DFT results

Zn3Sc2Sb4 (P-43m, no. 215), at 1 GPa
functional: PBEsol
a-axis length: 6.287 Å
mass per unit volume: 5.166 g/cc
average nearest-neighbor distance ⟨d_NN⟩: 2.714 Å

Cd4SSeTe2 (P3m1, no. 156), -2% axial strain in the [0001] direction
functional: PBEsol
a-axis length: 4.432 Å
c: 14.11 Å
mass per unit volume: 5.646 g/cc
average nearest-neighbor distance ⟨d_NN⟩: 2.653 Å
shortest Cd–neighbor distance in the first coordination shell: 2.515 Å
distance from Cd to its farthest first-shell neighbor: 2.801 Å

Hf3ZrMo8 (R3m), -1.6% biaxial strain in the (0001) plane
functional: PBEsol
a-axis length: 5.222 Å
c: 26.43 Å
mass per unit volume: 11.13 g/cc
average nearest-neighbor distance ⟨d_NN⟩: 2.771 Å
shortest Hf–neighbor distance in the first coordination shell: 3.064 Å
distance from Hf to its farthest first-shell neighbor: 3.306 Å

PtTi4Si3 (Pm, no. 6), +3% axial strain in the [001] direction
functional: PBE
a-axis length: 5.063 Å
unit-cell edge length b: 3.637 Å
c: 6.887 Å
mass per unit volume: 6.164 g/cc
average nearest-neighbor distance ⟨d_NN⟩: 2.504 Å
shortest Pt–neighbor distance in the first coordination shell: 2.425 Å

lead zirconate titanate 50/50 (Pmm2, no. 25)
functional: PBE
a-axis length: 4.066 Å
unit-cell edge length b: 5.776 Å
c: 5.943 Å
mass per unit volume: 7.727 g/cc
average nearest-neighbor distance ⟨d_NN⟩: 2.050 Å
shortest Pb–neighbor distance in the first coordination shell: 2.369 Å

Si3C2Sn (P3m1, no. 156), at 4 GPa
functional: rev-vdW-DF2
a-axis length: 3.051 Å
c: 10.62 Å
mass per unit volume: 4.403 g/cc
average nearest-neighbor distance ⟨d_NN⟩: 2.011 Å
shortest C–neighbor distance in the first coordination shell: 1.868 Å
distance from C to its farthest first-shell neighbor: 1.897 Å

NbTaO5 (Pm, no. 6)
functional: r²SCAN
a-axis length: 3.842 Å
unit-cell edge length b: 3.858 Å
c: 6.797 Å
mass per unit volume: 6.067 g/cc
average nearest-neighbor distance ⟨d_NN⟩: 1.925 Å
cell angle beta (conventional cell): 105.9 deg

CoPd2NiGe4 (Pm), +1% biaxial strain in the (001) plane
functional: PBEsol
a-axis length: 5.615 Å
unit-cell edge length b: 3.458 Å
c: 5.990 Å
mass per unit volume: 8.867 g/cc
average nearest-neighbor distance ⟨d_NN⟩: 2.398 Å
shortest Co–neighbor distance in the first coordination shell: 2.387 Å

VLi2P2O8 (Cc, no. 9)
functional: PBE+U
a-axis length: 8.926 Å
unit-cell edge length b: 4.819 Å
c: 15.64 Å
cell angle beta (conventional cell): 98.70 deg

ZrHf3S4Se4 (P3m1, no. 156), (0001) plane strained biaxially by +0.8%
functional: PBE+D3(BJ)
a-axis length: 7.388 Å
c: 5.894 Å
mass per unit volume: 6.382 g/cc
average nearest-neighbor distance ⟨d_NN⟩: 2.586 Å
shortest Hf–neighbor distance in the first coordination shell: 2.538 Å
distance from Hf to its farthest first-shell neighbor: 2.677 Å

CrSr3O4F (I4/mcm, no. 140)
functional: PBE+U
a-axis length: 6.807 Å
c: 11.86 Å

LuYO3 (P3m1, no. 156)
functional: PBEsol
a-axis length: 3.583 Å
c: 5.716 Å
mass per unit volume: 8.148 g/cc
average nearest-neighbor distance ⟨d_NN⟩: 2.223 Å
shortest Y–neighbor distance in the first coordination shell: 2.176 Å
distance from Y to its farthest first-shell neighbor: 2.495 Å

SnV3Y4O14 (R-3m, no. 166)
functional: PBE+U
a-axis length: 7.213 Å
c: 17.71 Å

TiZrCl8 (P2, no. 3)
functional: r2SCAN+D3(BJ)
a-axis length: 6.071 Å
unit-cell edge length b: 7.259 Å
c: 6.194 Å
mass per unit volume: 2.710 g/cc
average nearest-neighbor distance ⟨d_NN⟩: 2.323 Å
cell angle beta (conventional cell): 108.4 deg

SrNb2O6 (P4/mmm)
functional: PBEsol
a-axis length: 3.924 Å
c: 7.952 Å
mass per unit volume: 5.009 g/cc
average nearest-neighbor distance ⟨d_NN⟩: 2.043 Å
shortest Sr–neighbor distance in the first coordination shell: 2.697 Å
distance from Sr to its farthest first-shell neighbor: 2.775 Å
experiment: SrNb2O6 (monoclinic, P21/c): density = 5.11 g/cm³ (298 K)

Ge7Sn (P3m1, no. 156), (0001) plane strained biaxially by +1%
functional: PBEsol
a-axis length: 4.128 Å
c: 13.38 Å
mass per unit volume: 5.271 g/cc
average nearest-neighbor distance ⟨d_NN⟩: 2.493 Å
shortest Ge–neighbor distance in the first coordination shell: 2.462 Å
distance from Ge to its farthest first-shell neighbor: 2.635 Å

In4SiGe3O14 (R-3m, no. 166), -2% axial strain in the [1-100] direction
functional: PBE
a-axis length: 6.865 Å
c: 16.91 Å
mass per unit volume: 6.619 g/cc
average nearest-neighbor distance ⟨d_NN⟩: 1.928 Å
shortest Ge–neighbor distance in the first coordination shell: 1.886 Å
distance from Ge to its farthest first-shell neighbor: 1.936 Å

Ge11Si (Cm, no. 8), (010) plane strained biaxially by +1%
functional: PBEsol
a-axis length: 17.56 Å
unit-cell edge length b: 3.996 Å
c: 8.105 Å
mass per unit volume: 4.962 g/cc
average nearest-neighbor distance ⟨d_NN⟩: 2.455 Å
shortest Si–neighbor distance in the first coordination shell: 2.432 Å

NbTa3C4 (R-3m, no. 166), (0001) plane strained biaxially by +1.5%
functional: LDA
a-axis length: 3.176 Å
c: 30.33 Å
mass per unit volume: 12.86 g/cc
average nearest-neighbor distance ⟨d_NN⟩: 2.222 Å
shortest Ta–neighbor distance in the first coordination shell: 2.216 Å
distance from Ta to its farthest first-shell neighbor: 2.229 Å

AlSc4N5 (Immm, no. 71), (010) plane strained biaxially by +2.4%
functional: PBEsol
a-axis length: 3.174 Å
unit-cell edge length b: 4.373 Å
c: 15.85 Å
mass per unit volume: 4.179 g/cc
average nearest-neighbor distance ⟨d_NN⟩: 2.182 Å
shortest N–neighbor distance in the first coordination shell: 2.170 Å

ReVO4 (Cmcm, no. 63)
functional: PBE+U
a-axis length: 5.710 Å
unit-cell edge length b: 13.71 Å
c: 6.681 Å

W4S7Se (Pm, no. 6), -1% axial strain in the [010] direction
functional: PBE+D3(BJ)
a-axis length: 5.495 Å
unit-cell edge length b: 3.136 Å
c: 12.24 Å
mass per unit volume: 8.174 g/cc
average nearest-neighbor distance ⟨d_NN⟩: 2.413 Å
shortest Se–neighbor distance in the first coordination shell: 2.522 Å

LiCuCl2 (Pmn21)
functional: PBEsol
a-axis length: 3.806 Å
unit-cell edge length b: 6.516 Å
c: 6.209 Å
mass per unit volume: 3.050 g/cc
average nearest-neighbor distance ⟨d_NN⟩: 2.301 Å

Mn2SrBaO6 (P-6m2, no. 187), +2.4% axial strain in the [1-100] direction
functional: r²SCAN
remark: not the ground state
a-axis length: 5.678 Å
c: 4.854 Å
mass per unit volume: 5.366 g/cc
average nearest-neighbor distance ⟨d_NN⟩: 2.077 Å
shortest Mn–neighbor distance in the first coordination shell: 1.899 Å
distance from Mn to its farthest first-shell neighbor: 1.907 Å

Nb2Zr2HfN5 (R3m, no. 160), (0001) plane strained biaxially by -1.6%
functional: r²SCAN
a-axis length: 3.135 Å
c: 39.55 Å
mass per unit volume: 9.127 g/cc
average nearest-neighbor distance ⟨d_NN⟩: 2.226 Å
(0001) out-of-plane strain: 1.528 %

HgCd5S6 (P3m1, no. 156)
functional: r²SCAN
a-axis length: 4.174 Å
c: 20.35 Å
mass per unit volume: 5.164 g/cc
average nearest-neighbor distance ⟨d_NN⟩: 2.550 Å

ZnPtCa2 (Amm2, no. 38), -1.6% axial strain in the [010] direction
functional: PBE
a-axis length: 4.367 Å
unit-cell edge length b: 4.160 Å
c: 10.88 Å
mass per unit volume: 5.724 g/cc
average nearest-neighbor distance ⟨d_NN⟩: 2.823 Å
shortest Zn–neighbor distance in the first coordination shell: 2.587 Å

Ge6SSe3Te2 (C2/m, no. 12), at 4.5 GPa
functional: r²SCAN
a-axis length: 17.21 Å
unit-cell edge length b: 3.951 Å
c: 7.889 Å
mass per unit volume: 6.113 g/cc
average nearest-neighbor distance ⟨d_NN⟩: 2.736 Å
distance from Te to its farthest first-shell neighbor: 2.898 Å

PbGaTi6 (P-6m2, no. 187)
functional: PBE
a-axis length: 5.855 Å
c: 4.741 Å
mass per unit volume: 6.655 g/cc
average nearest-neighbor distance ⟨d_NN⟩: 2.890 Å
shortest Pb–neighbor distance in the first coordination shell: 2.928 Å
distance from Pb to its farthest first-shell neighbor: 2.932 Å

NbTaLi2O6 (R-3, no. 148)
functional: PBE
a-axis length: 5.210 Å
c: 13.85 Å
mass per unit volume: 5.870 g/cc
average nearest-neighbor distance ⟨d_NN⟩: 1.998 Å
shortest Ta–neighbor distance in the first coordination shell: 1.999 Å
distance from Ta to its farthest first-shell neighbor: 1.999 Å

rubidium hydroxide (Cmcm, no. 63), (001) plane strained biaxially by +1%
functional: PBE
a-axis length: 4.262 Å
unit-cell edge length b: 12.58 Å
c: 4.199 Å
mass per unit volume: 3.023 g/cc
average nearest-neighbor distance ⟨d_NN⟩: 1.574 Å
shortest Rb–neighbor distance in the first coordination shell: 2.772 Å
experiment: unstrained RbOH (B33, Cmcm): density = 3.203 g/cm³

Al2In2N3Sb (P3m1, no. 156)
functional: r2SCAN+D3(BJ)
a-axis length: 3.211 Å
c: 14.66 Å
mass per unit volume: 5.673 g/cc
average nearest-neighbor distance ⟨d_NN⟩: 2.073 Å
shortest In–neighbor distance in the first coordination shell: 2.063 Å
distance from In to its farthest first-shell neighbor: 2.240 Å